Computed values

Q: What does r²SCAN+rVV10 with independent particles and HSE06's gap, where absorption reaches 1 per μm give for Ag3TaTe2Se2 in Cmm2 (remark: by direct transitions alone, 0.54 eV above the indirect gap)?
A: The optical absorption edge taken at α = 1 μm⁻¹ is 2.51 eV.

Q: What does DFT-r2SCAN give for La3MgO in Pm-3m?
A: The volume per atom is 26.9 Å3/atom.